Computed values

Compound  Space group  Method  Result
K4H3Br  Pmmm  DFT-r2SCAN  theoretical density 1.820 g/cm3; mean distance to the closest neighbouring atom 2.895 Å; a 4.175 Å; lattice parameter b 6.162 Å; unit cell dimension c 8.486 Å; K–neighbour distance averaged over the 6 closest atoms 3.014 Å
Rh1 Ti2 Zn1  Fm3̄m  DFT-r2SCAN  theoretical density 7.278 g/cm3; mean distance to the closest neighbouring atom 2.694 Å; a 6.223 Å; ⟨d⟩ from the Ti site to its 8 NNs 2.694 Å